{"compound": "YGa2Al", "space_group": "P-3m1", "method": "r²SCAN", "net magnetic moment μ [μ_B/atom]": 0.0}
{"compound": "orthorhombic Ru2Ho5Te2", "space_group": "No. 64", "method": "r2SCAN+rVV10", "remark": "4f levels left out", "theoretical bandgap [eV]": 0.0}
{"compound": "Ti2BiO", "space_group": "I4/mmm", "method": "r²SCAN", "largest site-resolved magnetic moment [μ_B]": 1.11, "volume magnetization μ0M [T]": 0.10, "unsigned degree of spin polarisation at EF [%]": 10, "energetic preference for ferromagnetism over the lowest-lying alternative ordering [meV per magnetic atom]": 11}
{"compound": "triclinic Fe7Mn2Si3", "space_group": "No. 2", "system": "(1-10) face", "method": "r²SCAN", "surface formation energy [J/m^2]": 1.8}